DFT results

PBE+D3(BJ) run on Sb2STe2 [R3m], -0.5% biaxial strain in the (0001) plane finished: lowest optical phonon at the zone centre (negative if imaginary) = 52.39 cm⁻¹
MS2 run on In3Ge [Fm-3m] (remark: doubtful: the k-mesh, or the interpolation on it, may be too coarse) finished: density of states within about 0.2 eV of the Fermi level = 0.399 states/eV per atom, mean Fermi velocity = 12.03 10⁵ m/s
WC run on GeTe, sheet finished: ionization potential = 4.31 eV
DFT-PBEsol run on In2Cu [I4/mcm], at 20 GPa finished: density = 10.05 g/cm³, mean distance to the nearest neighbour = 2.600 Å, shortest distance from Cu to another atom = 2.494 Å
PBE+D3(BJ) run on PbSiSb2 [R3m] (remark: doubtful) finished: mean Fermi velocity = 5.658 10⁵ m/s
HSE06@PBE run on SnO (tin(II) oxide), 2D slab finished: ionization potential = 5.72 eV
MACE-MPA-0 (machine-learned potential) run on rock-salt HfN [Fm-3m], +0.75% biaxial strain in the (001) plane finished: lowest optical phonon at the zone centre (negative if imaginary) = 383.6 cm⁻¹
DFT-r2SCAN run on Lu3AsSe3 [R3m] finished: hole mass (harmonic mean over directions) = 0.474 m_e
DFT-PBEsol run on BP [Fm-3m] finished: density = 3.507 g/cm³, mean distance to the nearest neighbour = 2.147 Å, lattice constant a = 4.293 Å, shortest distance from B to another atom = 2.147 Å [experimental value: BP (cubic, F-43m): density 2.97 g/cm³ (theoretical density)]
PBE+D3(BJ) run on CdZnS2 [R3m] finished: volume = 22.2 Å³/atom
DFT-PBE run on ordered Ta0.5Nb0.5N [P-3m1], P-3m1 order with 25% unlike pairs finished: computed band gap = 0.00 eV
PBE+D3(BJ) run on demicheleite-(Br) (BiSBr) [Pnma], +1% biaxial strain in the (010) plane finished: hole mass (harmonic mean over directions) = 0.966 m_e
DFT-r2SCAN run on MoSnS4 [Cmmm], at 2 GPa finished: longest distance from S to its first shell of neighbours = 2.884 Å, change in volume = -2.066 %
CHGNet 0.3.0+D3(BJ) (machine-learned potential) run on ordered Zr0.5Ti0.5Cl4 [P2] finished: volume = 24.9 Å³/atom
WC run on NaAuBr2 [R-3m], at 2 GPa (remark: doubtful) finished: hole mass (harmonic mean over directions) = 0.923 m_e
PBE+D3(BJ) run on ScSb3Se2Te4 [Pm] finished: computed band gap = 0.43 eV